First-principles data

3R-copper indium oxide, F-on-O substitution (FO), substitution level 1/14
functional: SevenNet-0+D3(BJ) (machine-learned potential)
substitution energy: -0.36 eV

cubic Laves phase ScAl2, Ti-on-Sc substitution (TiSc), substitution level 1/8
functional: PBEsol
substitution energy: 0.61 eV

HfSiC2 (#160), Nb-on-Hf substitution (NbHf), ε_biaxial = +2.25%, strain plane (0001) in the ordered-cell basis, doping level 1/7
functional: PBE
substitution energy: 0.82 eV

Al3As2Sb (P3m1), Ge substituting for Sb, 1 in 4
functional: PBE
remark: doubtful: it includes the strain energy of another functional's geometry
substitution energy: 0.61 eV

Bi2FeAlO6 (#146), Mg-on-Al substitution (MgAl), substitution level 1/4
functional: PBEsol
substitution energy: 1.72 eV

In2Ga3AlN6 (#156), Zn-on-In substitution (ZnIn) (site 2 of 2), substitution level 1/8
functional: PBEsol
substitution energy: 0.55 eV

WGe2 (Immm), Ta substituting for W, under +0.8% of biaxial strain in the (100) plane, 1 in 9
functional: r2SCAN
remark: doubtful: it includes the strain energy of another functional's geometry
substitution energy: -0.90 eV

InAlPAs (#6), Sn-on-As substitution (SnAs) (site 2 of 3), substitution level 1/6
functional: PBE
substitution energy: 1.86 eV

niobium phosphide (NbP) (#109), Hf-on-Nb substitution (HfNb), substitution level 1/18
functional: optB88-vdW
remark: doubtful: it includes the strain energy of another functional's geometry
substitution energy: -0.38 eV

AgAl3 (#65), Pb-on-Al substitution (PbAl) (next to 4 Ag and 8 Al), substitution level 1/24
functional: PBEsol
substitution energy: 1.16 eV

Th2Sn3Bi3 (#166), Pb-on-Sn substitution (PbSn), substitution level 1/12
functional: PBEsol
substitution energy: 0.26 eV

delta′-niobium nitride, S-on-N substitution (SN), substitution level 1/18
functional: MACE-MPA-0 (machine-learned potential)
substitution energy: 2.73 eV

HfTiO4 (I-4m2), Nb substituting for Hf, 1 in 5
functional: PBE
remark: doubtful: it includes the strain energy of another functional's geometry
substitution energy: 2.75 eV

Zn6S4TeSe (R3), Al substituting for Zn (next to 3 S and 1 Te), 1 in 12
functional: SevenNet-0 (machine-learned potential)
substitution energy: -0.18 eV

MgZn4O5 (#139), Sn-on-Zn substitution (SnZn) (site 2 of 2), substitution level 1/20
functional: LDA
remark: doubtful: it includes the strain energy of another functional's geometry
substitution energy: 2.56 eV

half-Heusler TiPtGe (F-43m), Ni substituting for Pt, 1 in 8
functional: PBE
substitution energy: 0.67 eV